First-principles data

[GGA-PBEsol] Cu2CdGeS4 in Pmn21, at 12 GPa: E_onset (α = 10 μm⁻¹) = 2.322 eV, reflectivity at 589 nm = 30.14 %, index of refraction at 589 nm = 3.398, k at 589 nm = 0.337, index of refraction at 193 nm = 2.325, k at 193 nm = 2.006
[r²SCAN] Al4InBP6 in #8: E_onset (α = 10 μm⁻¹) = 3.332 eV, reflectivity at 589 nm = 27.75 %, index of refraction at 589 nm = 3.226, k at 589 nm = 0.044, index of refraction at 193 nm = 1.632, k at 193 nm = 2.940
[GGA-PBEsol] AgCa2LiCl6 in #146, at 0.5 GPa: E_onset (α = 10 μm⁻¹) = 4.985 eV, reflectivity at 589 nm = 10.11 %, index of refraction at 589 nm = 1.932, k at 589 nm = 0.000, index of refraction at 193 nm = 2.473, k at 193 nm = 0.703
[GGA-PBEsol] SrLi2GeSe4 in #121, at 1 GPa: E_onset (α = 10 μm⁻¹) = 2.737 eV, reflectivity at 589 nm = 25.24 %, index of refraction at 589 nm = 3.019, k at 589 nm = 0.026, index of refraction at 193 nm = 1.989, k at 193 nm = 2.039
[M08-HX] ZnO in P3m1, +3.6% biaxial strain in the (0001) plane: E_onset (α = 10 μm⁻¹) = 5.852 eV, reflectivity at 589 nm = 7.103 %, index of refraction at 589 nm = 1.727, k at 589 nm = 0.000, index of refraction at 193 nm = 1.927, k at 193 nm = 0.335; vs measured: unstrained ZnO (hexagonal, P63mc): refractive index 2.02 (anisotropic)
[GGA-PBEsol] SnAlLiSe4 in #82: E_onset (α = 10 μm⁻¹) = 2.027 eV, reflectivity at 589 nm = 32.30 %, index of refraction at 589 nm = 3.504, k at 589 nm = 0.647, index of refraction at 193 nm = 1.999, k at 193 nm = 2.009
[LDA] SnCaN2 in #129: E_onset (α = 10 μm⁻¹) = 2.306 eV, reflectivity at 589 nm = 25.73 %, index of refraction at 589 nm = 3.022, k at 589 nm = 0.317, index of refraction at 193 nm = 2.298, k at 193 nm = 1.574
[GGA-PBEsol] hashemite (CrBaO4): E_onset (α = 10 μm⁻¹) = 2.922 eV, reflectivity at 589 nm = 18.26 %, index of refraction at 589 nm = 2.493, k at 589 nm = 0.000, index of refraction at 193 nm = 2.195; vs measured: refractive index 1.96 (hashemite, at 589 nm, orthorhombic)
[HSE] ordered Li2Sn0.5Si0.5S3 in #1: E_onset (α = 10 μm⁻¹) = 4.007 eV, reflectivity at 589 nm = 13.41 %, index of refraction at 589 nm = 2.155, k at 589 nm = 0.000, index of refraction at 193 nm = 2.735, k at 193 nm = 1.111
[r²SCAN] ordered CsAl0.5Ga0.5C2O6 in #2, +1% uniaxial strain along [100]: E_onset (α = 10 μm⁻¹) = 5.887 eV, reflectivity at 589 nm = 6.396 %, index of refraction at 589 nm = 1.677, k at 589 nm = 0.000, index of refraction at 193 nm = 1.990, k at 193 nm = 0.284
[r2SCAN-L] ZrCu3LiTe4 in #215: E_onset (α = 10 μm⁻¹) = 2.108 eV, reflectivity at 589 nm = 37.35 %, index of refraction at 589 nm = 4.090, k at 589 nm = 0.455, index of refraction at 193 nm = 2.079, k at 193 nm = 2.020
[r2SCAN+rVV10] SbF3 in #40 (remark: doubtful: it relaxed to a cell whose proportions differ from the given one's by over 8%): E_onset (α = 10 μm⁻¹) = 5.375 eV, reflectivity at 589 nm = 7.888 %, index of refraction at 589 nm = 1.781, k at 589 nm = 0.000, index of refraction at 193 nm = 1.468, k at 193 nm = 1.173; vs measured: refractive index 1.62 (at 589 nm, middle principal value)
[B1WC] MoO3-II in #11, +1.5% shear strain between [100] and [010]: E_onset (α = 10 μm⁻¹) = 4.287 eV, reflectivity at 589 nm = 17.44 %, index of refraction at 589 nm = 2.434, k at 589 nm = 0.000, index of refraction at 193 nm = 1.868, k at 193 nm = 1.717; vs measured: unstrained MoO3 (Pnma): refractive index 2.3
[GGA-PBEsol] Na2BeGeS4 in #82, on the lattice of BeAg2GeS4: E_onset (α = 10 μm⁻¹) = 3.467 eV, reflectivity at 589 nm = 18.17 %, index of refraction at 589 nm = 2.486, k at 589 nm = 0.000, index of refraction at 193 nm = 2.493, k at 193 nm = 1.321
[r²SCAN] BiScNa2Se2S2 in #10, +0.5% biaxial strain in the (001) plane: E_onset (α = 10 μm⁻¹) = 2.650 eV, reflectivity at 589 nm = 27.53 %, index of refraction at 589 nm = 3.208, k at 589 nm = 0.001, index of refraction at 193 nm = 0.822, k at 193 nm = 1.602
[r²SCAN] Sc2Ba2O5 in #55, at 4 GPa: E_onset (α = 10 μm⁻¹) = 4.825 eV, reflectivity at 589 nm = 12.84 %, index of refraction at 589 nm = 2.117, k at 589 nm = 0.000, index of refraction at 193 nm = 2.502, k at 193 nm = 1.164